DFT results

CsI<sub>2</sub>F in P4/mmm, #123 was studied in r²SCAN+rVV10, where its harmonic mean of the directional hole effective masses equals 1.209 m_0.